Calculated properties

1. Sr$_{2}$CoRh [R3m, rhombohedral]: DFT (PBEsol) bulk modulus K 31 GPa
2. colquiriite LiCAF: r2SCAN+rVV10 bulk modulus K 78 GPa
3. W$_{5}$Si [P4/mmm, tetragonal]: DFT (r2SCAN) bulk modulus K 299 GPa
4. perovskite-type HoRh$_{3}$B: DFT (r2SCAN) bulk modulus K 199 GPa
5. KNaW2O6 [P4/mmm]: DFT (r2SCAN) bulk modulus K 228 GPa
6. Zr$_{3}$N [P-31m, trigonal]: DFT (r2SCAN) bulk modulus K 129 GPa
7. MoReOs$_{6}$ [P-6m2, hexagonal]: DFT (r2SCAN) bulk modulus K 405 GPa
8. ScCr$_{2}$Nb$_{3}$N$_{6}$ [P6$_{3}$/mcm, hexagonal]: DFT (r2SCAN) bulk modulus K 294 GPa
9. Mg$_{2}$Cd$_{5}$FeSn$_{4}$O$_{16}$ [C2, monoclinic]: r2SCAN+U bulk modulus K 142 GPa
10. Ca$_{3}$Al$_{2}$F$_{12}$ [Ia-3d, cubic]: DFT (r2SCAN) bulk modulus K 64 GPa
11. CaCo2P2 [P4/nmm]: DFT (r2SCAN) bulk modulus K 135 GPa
12. Mn$_{11}$Pb$_{2}$As$_{6}$ [P-3m1, trigonal]: DFT (r2SCAN) bulk modulus K 59 GPa
13. MnFeN$_{2}$ [P-4m2, tetragonal]: DFT (r2SCAN) bulk modulus K 160 GPa
14. Ni$_{3}$AuH [Pm-3m, cubic]: DFT (r2SCAN) bulk modulus K 193 GPa
15. Th$_{2}$Mn$_{3}$Ni$_{7}$ [P-62m, hexagonal]: DFT (r2SCAN) bulk modulus K 135 GPa
16. MnIr4Ge [P-3m1]: DFT (r2SCAN) bulk modulus K 272 GPa
17. K$_{2}$Ba$_{2}$Fe$_{3}$Ru$_{5}$As$_{4}$P$_{4}$ [P1, triclinic]: DFT (r2SCAN) bulk modulus K 57 GPa
18. RbTlFeCrVO$_{5}$(PO$_{4}$) [Pnma, orthorhombic]: r2SCAN+U bulk modulus K 45 GPa
19. Zr$_{3}$Co$_{3}$Ge$_{2}$P [P-62m, hexagonal]: DFT (r2SCAN) bulk modulus K 157 GPa
20. Na$_{2}$Mn(SeO$_{4}$)$_{2}$·2H$_{2}$O [P2$_{1}$/c, monoclinic]: r2SCAN+U bulk modulus K 42 GPa
21. ordered AlSb$_{0.5}$As$_{0.5}$ [P-4m2, tetragonal]: r2SCAN+rVV10 bulk modulus K 66 GPa
22. Be$_{4}$SiP$_{4}$ [P6$_{3}$mc, hexagonal]: DFT (r2SCAN) bulk modulus K 82 GPa
23. CsIn4Bi3 [P-3m1]: r2SCAN+rVV10 bulk modulus K 27 GPa
24. TaIr$_{2}$ [I4$_{1}$/amd, tetragonal]: DFT (r2SCAN) bulk modulus K 324 GPa
25. ScZr$_{2}$N$_{3}$I$_{2}$ [R3m, rhombohedral]: r2SCAN+rVV10 bulk modulus K 64 GPa
26. Cs2PtI4Cl2 [C2/m]: DFT (r2SCAN) bulk modulus K 10 GPa
27. Sc$_{2}$Nb$_{3}$Mn$_{9}$Al [Imma, orthorhombic]: DFT (PBEsol) bulk modulus K 210 GPa
28. YFe [Cmcm, orthorhombic]: DFT (r2SCAN) bulk modulus K 62 GPa
29. Li$_{2}$Mn$_{2}$GeO$_{5}$ [Cmc2$_{1}$, orthorhombic]: r2SCAN+U bulk modulus K 76 GPa
30. CoRhZn2 [I4/mmm, tetragonal]: DFT (r2SCAN) bulk modulus K 164 GPa
31. Ti$_{6}$C [R-3, rhombohedral]: DFT (r2SCAN) bulk modulus K 131 GPa
32. Co19NiAl15 [I4]: DFT (r2SCAN) bulk modulus K 175 GPa